crystal; symmetry; case; functional; remark; result
Cu7Ag2NiPt2; Pmm2; +2% biaxial strain in the (001) plane; DFT-LDA; -; "density of states within about 0.4 eV of the Fermi energy 0.452 states/eV per atom; ΔE vs. the undeformed cell 4.310 meV/atom; direction-averaged in-plane stress σ_ip (positive for tension) 2.587 GPa"
W3TaSe5Te3; Pm; -; vdW-DF-cx; doubtful: the average over energy may be far from the value at the Fermi level itself, and can even change the other way; density of states within about 0.4 eV of the Fermi energy 0.296 states/eV per atom